Computed values

compound, symmetry, case, functional, volume [A^3/atom]
WMo3S6Se2, Cm, at 6 GPa, GFN1-xTB (tight binding), 17